When the exchange reaction Ru(CH₃)F₄(g) + Al(CH₃)₃(g) → Ru(CH₃)₂F₃(g) + Al(CH₃)₂F(g) is calculated with PBE0-D3(BJ) on a saddle from the learned potential OrbMol-v2 (remark: not checked against measurements; DFT didn't confirm this saddle), the transition-state electronic energy relative to the separated reactants (quartet path) is -115.6 kJ/mol.

When substitutional tin on the zinc site (Sn_Zn) in zinc telluride (q = 0, Sn displaced into an interstitial–vacancy-like geometry, n_def = 1 × 10²⁰ cm⁻³) is calculated with PBEsol (partly with r²SCAN force constants) + T-matrix and Boltzmann transport (remark: the same calculation in r2SCAN missed its lab check), the phonon thermal conductivity degradation (T = 300 K) is 62 % and the additional thermal resistivity at 300 K is 77 m K/kW.

When substitutional phosphorus on the silicon site (P_Si) in disilicon dinitride oxide (space group Cmc2₁) (total magnetic moment 0 μB for q = -1 and 1 μB for q = -2) is calculated with r2SCAN (remark: it has rearranged away from the named sites; one charge is never the lowest (negative U); such barriers missed their lab check, and real ones can be far lower), the ΔEb for electron capture, q = -1 (classical, from potential energy curves along the configuration coordinate) is 0.66 eV.

When F on O's site in amorphous Ga-Zn oxide (Ga:Zn = 1:1) is calculated with HSE06 (relaxed in HSE06) (remark: a learned potential made the glass; not checked against measurements; a lower hop is often missed; one hop doesn't show how mobile it is), the site-to-site standard deviation of the lowest single-hop migration barrier of F in charge state +1 is 0.44 eV.

When an O atom (bonded to 4 In; 3.51 Å from the defect) at an O vacancy holding one H (charge +1; as H on metal; the missing O was bonded to 4 In; nearest metals In at 2.0 Å, In at 2.0 Å, In at 2.3 Å, In at 3.6 Å and In at 3.6 Å) in amorphous phase of In-Ga-Zn-O with 5:1:3 cation stoichiometry is calculated with r2SCAN (remark: such values missed their lab check; a learned potential made the glass), the ¹⁷O quadrupolar coupling constant C_Q is 4.15 MHz and the EFG tensor asymmetry is 0.85.

We ran RPBE ΔSCF on r²SCAN+rVV10 geometries on a C atom (bonded to 3 H and C; one of 2 alike) of intact adsorbed Ru(EtCp)2 on bare Rh(111) (coverage 1.01 per nm²) (remark: not checked against measurements; partly dissociated, with a bond stretched by over 18%) and found that its core-level C 1s binding-energy shift (relative to C bonded to 3 H and C in gaseous Ru(EtCp)2, after adding the adsorbate-free surface's work function) is -0.36 eV.

We ran PBEsol ΔSCF on r²SCAN geometries on the vacancy-phosphorus pair (V_O–P_Si) in hafnon (hafnium silicate) (charge -3, atom: P with 1 O at 1.71 Å and 2 Hf at 2.42 to 2.56 Å, part of the defect) (remark: such values missed their lab check, which had only other elements) and found that its P 2p XPS chemical shift vs. P on the Si site (q = +1) is -7.16 eV.

We ran HSE06 ΔSCF on r²SCAN+rVV10 geometries on an O atom (in HOZn; bonded to H and Zn, and to Zn of the surface) of the adsorbed product of the step O-ZnMe* + H2O → O-Zn(OH)* + CH4 (earlier: ZnMe2 binds at O-H and loses Me as CH4) on hydroxylated wurtzite ZnO(0001), with 5.6 bridging OH per nm² (coverage 0.92 per nm²) (remark: not checked against measurements; the slab has an unscreened polarization field; the product may have lower forms) and found that its O 1s chemical shift referenced to the oxygen atom bonded to 2 H in the free H₂O molecule is -5.21 eV.

We ran r2SCAN on an O atom (bonded to 3 Ga; to 2 Ga and 1 Zn without the defect; 3.90 Å from the defect) at an O vacancy (charge +2; the missing O was bonded to 2 Ga and 1 Zn; nearest metals Ga at 1.6 Å, Ga at 2.4 Å, Zn at 2.7 Å, Ga at 3.0 Å and Ga at 3.5 Å) in amorphous phase of In-Ga-Zn-O with 1:4:1 cation stoichiometry (remark: such values missed their lab check; a learned potential made the glass; includes a lasting rearrangement of the glass) and found that its ¹⁷O quadrupolar coupling constant C_Q is 5.87 MHz and its EFG tensor asymmetry is 0.41.

We ran RPBE//r²SCAN+rVV10 on the etch step (*Si)2(*SiH)Si• + FNO(g) → (*Si)2(*SiH)SiF + NO(g) (the dangling bond taking F from FNO) on H/Si(100)-(2×1) with H-Si-Si-H dimers (simulation box with 1.18 nm² in-plane area) (remark: not checked against measurements; other bonds change too) and found that its reaction energy from separated reactants to separated products is -2.53 eV, its relative energy of the adsorbed product state (separated reactants = 0) is -3.42 eV and its desorption energy of the gas-phase product is 0.89 eV.

When H₂PO₄⁻-mediated Al–O bond scission in the Al₂O₃ model cluster Al(OH)₂(H₂O)-OAl(OH)₂(H₂O) in water (1 M etchant, 3 more waters treated explicitly, bond from the metal to the incoming group forms first) is calculated with B3LYP-D4/C-PCM (remark: this method missed its lab check; the metal has fewer neighbors than in many solids, so may react far more easily than its film; the metal may hold too few waters; ωB97M-V's barriers on metals are below measured ones; forms with a further bridge, which can be much lower, were left out), the ΔG(lower → upper point) at T = 25 °C using the barrier-determining pair from ωB97M-V is 19.7 kJ/mol.

We ran HSE06 + one-dimensional multiphonon theory on P on Si's site next to P on Si's site in beta-Si3N4 (space group P63/m) (net spin 0 μB at charge 0 and 1 μB at charge -1) (remark: it has rearranged away from the named sites; one charge is never the lowest (negative U); from an extrapolated curve; such values missed their lab check badly, and real capture can be far faster) and found that its direct multiphonon electron capture cross-section at 300 K, charge state 0 is 1.7e-16 cm², its direct multiphonon electron capture cross-section at 150 K, charge state 0 is 1.5e-16 cm², its direct multiphonon electron capture cross-section at 450 K, charge state 0 is 2.4e-16 cm², its electron capture coefficient Cn at 300 K by direct multiphonon capture, initial charge state 0 is 2.4e-09 cm³/s and its local Arrhenius activation energy of the electron-capture cross-section σn at about 300 K, trap charge 0 before capture is 0.02 eV.

When the first transition state of Mo-O bond breaking in the aqueous etching of MoO₃ by HF (modeled with the MoO₂(OH)-OMoO₂OH cluster) (4 further explicit waters, etchant at 1 mol/L, a path on which the metal first binds the new group; at this point: Mo-F forms and H transfer) is calculated with ωB97M-V/SMD//B3LYP-D4, the Mo(central)–O(leaving) Wiberg index is 0.91, the IAO charge on the central Mo atom is 1.92 e, the leaving-oxygen IAO charge is -0.81 e and the bond order (Wiberg) of the nascent Mo–F bond is 0.08.

When *CH₃CCH → *CH₃CC + *H on NiAl(100) (Al-terminated) is calculated with RPBE//rev-vdW-DF2 (remark: not checked against measurements), the ΔE_rxn (species adsorbed separately) is 0.52 eV.

We ran r2SCAN on Cl diffusion along the coincidence interface of Ir(111) with bcc Ta(110) (6:5 lattice match, 19.5° rotation, strains of 0.8% and -1.3% in Ta) (remark: this method missed its lab check; an idealized interface; metastable, as the host can rebuild around the defect) and found that its Q ∥ [1̄01] (incl. any defect formation) is 2.87 eV, its Q ∥ [12̄1] (incl. any defect formation) is 3.15 eV, its activation energy difference relative to bulk diffusion, along the easiest direction is -0.32 eV and its Qgb − Qv + E_seg (minimum over directions, E_seg < 0 for segregation) is -2.06 eV.

When an ordered monolayer of the carboxylic acid C3H6O2 (R-COOH → RCOO* + ½ H2, R = ethyl) on pristine Pt(111) (Γ = 4.28 molecules nm⁻², 2/cell) is calculated with optB88-vdW on rev-vdW-DF2 geometries (remark: not checked against measurements; noisy by about 0.05 eV), the work function of the bare surface is 5.99 eV.